Simulation summary

Task: estimate the HISS result for MgScPtAu (space group F-43m) (lattice parameters set to MgScPtCu values).
Answer: DOS within ~0.2 eV of EF 0.356 states/eV per atom and average Fermi velocity 10.76 10⁵ m/s